crystal; space group; case; functional; substitutional energy [eV]
Sn2SiGe3; P3m1; In substituting for Sn (next to 4 Sn), 1 in 12; DFT-PBE; -0.06